First-principles data

Q: What does DFT-r2SCAN give for Zn on Si's site near the interface of pseudomorphic Si0.75Ge0.25 on Si(001) (2.0 Å into the Si0.75Ge0.25 from interface 1, at a site bonded to 4 Si, Fermi level at the VBM of Si0.75Ge0.25, against hcp Zn and Si) (remark: one site in one model; not checked against measurements)?
A: The formation energy for a defect charge of -1 is 1.88 eV and the formation energy for a defect charge of -2 is 2.11 eV.

Task: estimate the detailed balance with unit sticking on r2SCAN+rVV10//rev-vdW-DF2 result for SiI3N(CH3)2 adsorbed on the Si-terminated HfSi(210) surface (b < c < a) (remark: the same calculation in rev-vdW-DF2 missed its lab check on binding energies; an adsorbate has partly split; some starts fell apart, so it may be short-lived).
Answer: desorption rate constant at 200 °C, log10(k/s⁻¹) -8.0, desorption rate constant at 300 °C, log10(k/s⁻¹) -3.6 and desorption rate constant at 400 °C, log10(k/s⁻¹) -0.5

Task: estimate the HSEsol result for the Li-Na pair (Li_{Zn}–Na_{Zn}) in ZnO (lowest-energy structure taken separately for each charge) (remark: the pair may not be bound; its two charges lie on unlike sites or axes; not checked against measurements).
Answer: (−/2−) double acceptor level above the valence band 0.98 eV, rate of change with pressure of ET − EV for the (-1/-2) level -6 meV/GPa and pressure coefficient of the depth of the (-1/-2) charge transition level below the conduction band edge 21 meV/GPa

Q: What does r2SCAN+rVV10 give for a Si dangling bond (backed by three O) near the interface of SiO2 on Si(001) (model 2) (2.6 Å into the amorphous SiO2 from interface 1, total charge 0, reaction: Si• + H2O → Si-OH + H) (remark: one path at one site in one model; the bonds that change differ from those named; not checked against measurements)?
A: The transition-state energy relative to the isolated neutral dangling bond and gas-phase H2O is -0.05 eV.